Simulation summary

[PBE+rVV10L] fluorite-type platinum dialuminide (space group Fm-3m) (remark: without LO-TO splitting): highest zone-center phonon = 291 cm⁻¹
[GGA-PBEsol] GaAlN2 (space group P3m1), (0001) biaxial strain, ε = +2.4%: electron effective mass = 0.22 electron masses